{"compound": "Cu3AsS4", "space_group": "I-42m", "method": "r2SCAN", "bulk modulus [GPa]": 82}